Simulation summary

According to r2SCAN+rVV10, anatase-type TiO2 with Ti-site co-doping by 2 Ga and 2 Sb per 8 formula units (lowest arrangement found, stress-free, space group P2) (remark: not checked against measurements) has an average Sb bond length of 1.973 Å, a shortest Sb–ligand distance of 1.960 Å, an effective CN of Sb atoms of 6, a max. Sb displacement from ideal site of 0.04 Å, an average Ti bond length of 1.947 Å and a shortest Ti–ligand distance of 1.880 Å.

According to HISS, a Si dangling bond (backed by two Ge and one O) with added CH3 near the interface of HfO2/SiO2 on Si0.75Ge0.25(001) strained to Si (0.4 Å into the Si0.75Ge0.25 from interface 4, the lower (001) face of Si0.75Ge0.25 against SiO2) (remark: one site in one model; shallow levels aren't counted; a lower structure may be missing) has a stable charge state across the Si0.75Ge0.25 band gap of 0.00 e.

At the DD-PBE0 level, the +2 charge state of the peroxide created when holes self-trap in amorphous 3:1:1 In-Ga-Zn oxide (on atoms within a few Å of an O site at the top of the valence band, originally bonded to Ga at 1.83 Å, Zn at 2.03 Å, In at 2.10 Å) (remark: a learned potential made the glass; not checked against measurements, and a related check on crystals missed; one site in one model) shows a (0/2+) charge transition level below the CBM of 1.86 eV and a (0/2+) charge transition level above the VBM of 1.14 eV.

According to optB88-vdW//PBE0-D3(BJ), the gas-phase reaction SiCl2(CH3)2 → SiClCH3 + CH3Cl (remark: not checked against measurements) has a ΔrH(298 K) of 343.9 kJ mol⁻¹.